{"compound": "SrCO3", "space_group": "Ama2", "method": "HISS", "remark": "doubtful", "harmonic mean of the directional hole effective masses [m₀]": 3.793}
{"compound": "YGaI4", "space_group": "C2/m", "system": "2D form, 3-layer-thick film", "method": "TASK", "ionization energy [eV]": 5.39}
{"compound": "PbSnSSe", "space_group": "Cm", "system": "(010) surface, 12.6 Å film", "method": "LDA", "remark": "doubtful: it includes the strain energy of another functional's geometry", "surface formation energy [J m⁻²]": 0.36}
{"compound": "Mg2Zn6SeSTe6", "space_group": "Cm", "method": "HSE12", "theoretical Eg [eV]": 2.52}
{"compound": "NbVFe2", "space_group": "P4/mmm", "system": "substitutional tungsten impurity at the vanadium site, substituted fraction x = 1/8", "method": "PBEsol+DMFT", "largest long-lived d-shell local moment in the paramagnetic state [μB]": 0.974, "maximum instantaneous local moment of a d shell [μB]": 1.955}
{"compound": "Ge4C", "space_group": "P-1", "system": "substitutional indium impurity at the germanium site (site 4 of 4), substituted fraction x = 1/24", "method": "r2SCAN", "mean density of states in a window of roughly ±0.4 eV centred on EF [states/eV per atom]": 0.083}
{"compound": "BaSr2Mg", "space_group": "P4mm", "method": "HISS+SOC", "theoretical Eg [eV]": 0.00}
{"compound": "BaZn2AlGe", "space_group": "I4mm", "method": "HSE06", "mean density of states in a window of roughly ±0.4 eV centred on EF [states/eV per atom]": 0.271}
{"compound": "LiZr3", "space_group": "I4/mmm", "system": "substitutional hafnium impurity at the lithium site, substituted fraction x = 1/8", "method": "HSE06", "energy of substitution [eV]": -0.92}
{"compound": "VWAsP", "space_group": "Pmn21", "method": "PBEsol", "mean density of states in a window of roughly ±0.2 eV centred on EF [states/eV per atom]": 0.606}
{"compound": "GaBPSb", "space_group": "Cm", "system": "neutral boron vacancy (site 3 of 3), 24-site supercell, all Δμ = 0 relative to the elemental phases", "method": "MACE-MPA-0 (machine-learned potential)", "formation energy E_f [eV]": -0.17}
{"compound": "NaAu3TiTe4", "space_group": "P-43m", "system": "substitutional selenium impurity at the tellurium site, with 6.25% selenium", "method": "TPSSh", "theoretical maximum gap around the Fermi energy [eV]": 1.202, "theoretical E_LUMO − E_HOMO [eV]": 1.202}
{"compound": "In8Ga4Sb9P3", "space_group": "Fmm2", "method": "PET-OMAD-S (machine-learned potential)", "atomic volume [A^3/atom]": 30.0}
{"compound": "InAlS3", "space_group": "Cmc21", "method": "r2SCAN+D3(BJ)", "enthalpy of formation [eV per atom]": -1.09}
{"compound": "(001)-oriented Ti2W2C3 surface", "space_group": "C2/m", "system": "10.3 Å slab", "method": "SOGGA", "remark": "doubtful: it includes the strain energy of another functional's geometry", "surface formation energy [J m⁻²]": 3.11}
{"compound": "B2 IrAl", "space_group": "Pm-3m", "system": "Pd substituting for Ir, 1 in 16", "method": "r2SCAN", "mean density of states in a window of roughly ±0.4 eV centred on EF [states/eV per atom]": 0.321}